Q: What does DFT-PBEsol give for the band of the umbrella of CH3 bonded to C (mixed with the wag of CH2 bonded to C and O; 2 modes per cell) at the reacting site after the step O-H* + SiMe3(OEt) → O-SiMe2(OEt)* + CH4 on amorphous SiO₂ with 4.1 OH/nm² (1.5 nm² cell) (remark: not checked against measurements; one small patch, and a learned potential made the glass; the product may have lower forms; rough, from few k-points)?
A: The IIR per cell (in-plane, x + y) is 26 km/mol.